3C-SiC, Pd dopant on a Si site, [defect] = 1×10²⁰ cm⁻³, q = +2, ignoring scattering from mobile carriers by r2SCAN + T-matrix and Boltzmann transport (remark: this method missed its lab check on dopants that give free carriers; the defect's scattering is probably a little low; may not be converged in the phonon mesh) → κ_lat(200 K) 273 W/(m·K), κ_lat(400 K) 167 W/(m·K), κ_lat(600 K) 121 W/(m·K)